{"formula": "RhAl", "sg": "Pm-3m", "case": "Br trapped at a vacancy of Rh", "xc": "RPBE on rescaled r2SCAN geometries", "remark": "not checked against measurements; the small cell strains the interstitial, raising its energy", "log10 of the vacancy-to-host-atom ratio at which half of the bromine is trapped at 100 °C": -65.4, "log10 of the vacancy-to-host-atom ratio at which half of the bromine is trapped at 400 °C": -36.3, "log10 of the vacancy-to-host-atom ratio at which half of the bromine is trapped at 800 °C": -22.9}
{"formula": "titanium aluminide", "sg": "No. 123", "case": "one Br atom captured by the Al monovacancy", "xc": "DFT (r2SCAN)", "remark": "not checked against measurements; run without spin, though r2SCAN would give the crystal moments", "log10 of the vacancy-to-host-atom ratio at which half of the bromine is trapped at 100 °C": -65.0, "log10 of the vacancy-to-host-atom ratio at which half of the bromine is trapped at 400 °C": -36.7, "log10 of the vacancy-to-host-atom ratio at which half of the bromine is trapped at 800 °C": -23.6}